| crystal | symmetry | functional | bulk elastic modulus [GPa] | observed |
|---|---|---|---|---|
| ordered Hf0.5Ti2.5C2 | C2/m, No. 12 | GGA-PBEsol | 183 | - |
| manganese | P4132, No. 213 | r2SCAN meta-GGA | 69 | Mn (I-43m): bulk modulus 119 GPa (298 K) |
| palladium gallium germanide (Pd4GaGe) | Pnma, No. 62 | r2SCAN meta-GGA | 158 | - |
| InAlO2 | R-3m | GGA-PBEsol | 159 | - |